Computed values

| Formula | Symmetry | Method | Result |
|---|---|---|---|
| HfTiIn2 | #123 | r²SCAN | In 5p orbital occupancy per atom 2.4; occupied In 5p band center relative to the Fermi level -3.23 eV |
| RbPaO2S | #99 | r²SCAN | VB1–VB2 splitting 0.00 eV |
| NiBiSb | Pmn21 | r²SCAN | L* (CIELAB colour) 84; a* value -1; CIELAB b* 0.00; C* value in CIELAB color space 1 |
| CaTiGe2O7 | #5 | r²SCAN | hole effective mass at 5° from [10−1] 1.5 mₑ; hole effective mass at 15° from [101] 7.7 mₑ; hole effective mass along b 8.6 mₑ |